Calculated properties

[rev-vdW-DF2//r2SCAN+rVV10] fluorinated α-Al2O3(0001), with 10.2 F per nm², reaction AlCl2* + F* + SiCl4(g) → AlCl3* + SiFCl3(g) at a top Al atom (originally bonded to 3 F and 3 O), in a rebuilt form of the surface, 1.37 nm² cell (remark: not checked against measurements; a state may be metastable; the starting site has a lower form; the surface has many rebuilt forms, and lower ones may exist): reaction energy of ligand uptake = 0.08 eV
[rev-vdW-DF2//r2SCAN+rVV10] α-AlF3(01-12) with one extra AlF3 formula unit, reaction AlBr2* + F* + HBr(g) → AlBr3* + HF(g) at the added Al atom (originally bonded to 5 F), 1.92 nm^2 surface supercell (remark: not checked against measurements; a state may be metastable): reaction energy of ligand uptake = 0.49 eV
[ωB97M-V//r2SCAN+rVV10] fluorinated (-111) surface of monoclinic HfO2 with 18.3 F atoms per nm², reaction Hf* + F* + Zn(C2H5)2(g) → Hf(C2H5)* + ZnF(C2H5)(g) at a top Hf atom (originally bonded to already come out onto the surface, 6.3 Å from its site, and has 6 F), reconstructed surface, 1.31 nm² cell (remark: not checked against measurements; the surface has many rebuilt forms, and lower ones may exist; the surface is metastable, as it has a lower form): reaction energy of ligand uptake = 1.06 eV